Computed values

Calculations on a substrate-free HfO2 film with a thickness of 8 cation layers, cut parallel to the (101) plane of the polar Pca21 crystal (c-axis polarization, substitution of 2 F for one O on both sides of the slab (2 per side, cell area 36 Å²)) with PBEsol on r²SCAN+rVV10 geometries (remark: not checked against measurements) yield a parent bulk phase energy with the monoclinic (P21/c) bulk set to zero of 60.0 meV per cation.
Calculations on a free-standing (001) film of 6 cation layers cut from polar orthorhombic (Pca21) Hf0.5Zr0.5O2 (polar axis c, Hf and Zr in alternate planes, with 1 × (O added as a peroxide) on each face per 26 Å² cell, faces named by its polarization as cut) with LDA on r²SCAN+rVV10 geometries (remark: not checked against measurements) yield a parent bulk phase energy with the monoclinic (P21/c) bulk set to zero of 43.9 meV per cation.
Calculations on a freestanding ZrO2 membrane with (111) faces and 3 cation layers, derived from the centrosymmetric Pbcn polymorph (clean slab, indexed to a 5.0 × 5.6 × 5.2 Å bulk cell) with HSE06 on r²SCAN+rVV10 geometries (remark: not checked against measurements) yield a parent bulk phase energy with the monoclinic (P21/c) bulk set to zero of 112.1 meV per cation.